NbTiCN in P2_1/m, No. 11 by DFT-r2SCAN => density of states within about 0.2 eV of the Fermi level 0.319 states/eV per atom
VMoC in Cmmm, No. 65 by DFT-r2SCAN => formation energy -0.3 eV/atom
Ga5P3As2 in Imm2, No. 44 by PET-OMAD-S (machine-learned potential) (remark: without LO-TO splitting) => highest zone-center phonon 362 cm-1
Al2Ga3TlAs6 in P3m1, No. 156 by rev-vdW-DF2 (remark: doubtful: it includes the strain energy of another functional's geometry) => formation energy -0.3 eV/atom